A free-standing 2D crystal of ZrHfS4 (in-plane strain: +6%, biaxial) was studied in PBE, where its energy relative to the unstrained cell equals 72.66 meV/atom and its mean in-plane stress, positive in tension equals 4.422 N/m.
Within PET-OMAD-S (machine-learned potential), Al3InP4 (P-43m) (-1% uniaxial strain along [001]) is found to have an energy relative to the unstrained cell of 0.420 meV/atom and a uniaxial stress, positive in tension of -0.636 GPa.
Within PET-MAD-S 1.6 (machine-learned potential), InPdLi2 (F-43m, No. 216) (+2.25% axial strain in the [111] direction) is found to have an energy relative to the unstrained cell of 1.863 meV/atom and a uniaxial stress, positive in tension of 1.664 GPa.
InScY6N8 (C2/m, No. 12) (-2.4% axial strain in the [001] direction) was studied in LDA, where its energy relative to the unstrained cell equals 7.438 meV/atom and its uniaxial stress, positive in tension equals -7.310 GPa.
Within GFN1-xTB (tight binding), AlB5N6 (P3m1, No. 156) (+2% axial strain in the [1-100] direction) is found to have an energy relative to the unstrained cell of 5.045 meV/atom and a uniaxial stress, positive in tension of 11.80 GPa.
Within MACE-MPA-0 (machine-learned potential), Ni2Pd2SiGe3 (Pm, No. 6) (biaxially strained by -1% in the (001) plane) is found to have an energy relative to the unstrained cell of 1.644 meV/atom and a mean in-plane stress, positive in tension of -1.826 GPa.
Within MACE-MPA-0 (machine-learned potential), Nb8AsP7 (C2, No. 5) (strained +1.5% in shear between [100] and [010]) is found to have an energy relative to the unstrained cell of 1.061 meV/atom and a shear stress of 1.439 GPa.
Within PBE+D3(BJ), gallium(III) arsenide (GaAs) (+2% axial strain in the [110] direction) is found to have an energy relative to the unstrained cell of 2.997 meV/atom and a uniaxial stress, positive in tension of 2.085 GPa.